r2SCAN predicts that a regular Si-O bond near the interface of amorphous SiO2 on β-Ga2O3(-201) (1.7 Å into the amorphous SiO2 from interface 1, total charge 0, reaction: Si-O + HF → Si-F + H-O) (remark: one path at one site in one model; the bonds that change differ from those named; an end point may not be fully relaxed; the top is that of the reactants' approach, before the bond breaks; the reactants have a lower arrangement; only H's modes are counted; not checked against measurements) has a zero-point correction to the forward barrier (with hydrogen) of -0.027 eV, a zero-point correction to the forward barrier (with deuterium) of -0.019 eV, a zero-point correction to the reverse barrier (with hydrogen) of 0.044 eV, a zero-point correction to the reverse barrier (with deuterium) of 0.031 eV, a zero-point correction to the reaction energy (with hydrogen) of -0.070 eV and a zero-point correction to the reaction energy (with deuterium) of -0.050 eV.